DFT-r2SCAN run on Al₃Ni₂ (P3̄m1, No. 164), (112̄0) cleavage, D5₁₃, cleaved between planes 2.00 Å apart, Ni and Al outermost on both faces (remark: not checked against measurements) finished: relaxed W_sep (1×1 cell, total for the two surfaces) = 3.79 J/m2, sum of the unrelaxed surface energies of the two cleavage faces (γ_1 + γ_2) = 3.86 J/m2, critical cleavage stress σ_c for rigid separation = 26.4 GPa, separation δ at maximum traction = 0.55 Å, ideal work of separation per severed bond (no relaxation) = 0.51 eV
DFT-r2SCAN run on TiO₂ (I4₁/amd, No. 141), (110) cleavage, anatase structure, cut between atomic planes 1.34 Å apart, with Ti and O outermost on both sides (remark: not checked against measurements; may depend on the slab's thickness; the clean faces are a reconstruction, which may need heat to form) finished: relaxed W_sep (1×1 cell, total for the two surfaces) = 2.42 J/m2